| formula | system | theory | remark | log10 of the uptake rate on oxidised W over that on SiO2 (150 °C) | log10 of the uptake rate on oxidised W over that on SiO2 (250 °C) | log10 of the uptake rate on oxidised W over that on SiO2 (350 °C) |
|---|---|---|---|---|---|---|
| model W native-oxide surface (amorphous WO3, 4.1 OH sites/nm²) with respect to amorphous SiO2 (4.1 OH sites/nm²) | initial uptake of tetrakis(dimethylamido)molybdenum with no inhibitor, gas-phase precursor at a pressure of 10 Pa | transition-state theory on HSE06-D3(BJ)//r2SCAN+rVV10 (no better than guessing on published processes) | r2SCAN+rVV10 missed its lab check on sticking probabilities; first steps on ideal surfaces, not a film's selectivity; one patch of a glass that a learned potential made; the slab has a lower form; this approach missed its lab check on selectivity; uptake on SiO2 may be too high | 0.0 | 0.0 | 0.0 |